Within hybrid DFT (HSE06), a vanadium-on-Hf substitution in Hf₂Li₆O₇ (C2/c) (1 in 4) (remark: doubtful) is found to have a calculated largest eigenvalue gap in the neighborhood of the Fermi level of 3.036 eV.